Computed values

InGa3P2Sb2 in P3m1 (-1.5% biaxial strain in the (0001) plane) was studied in PBEsol, where its volume equals 25.0 Å³ per atom.